DFT results

* As3Mg2PSi2 (space group C2, no. 5): r2SCAN average bond length from P to its 2 closest atoms 2.259 angstrom, average bond length from As to its 2 closest atoms 2.357 angstrom
* AuInSb2 (space group Cmmm, no. 65): mBEEF (remark: doubtful: it includes the strain energy of another functional's geometry) formation energy from the elements -0.13 eV atom⁻¹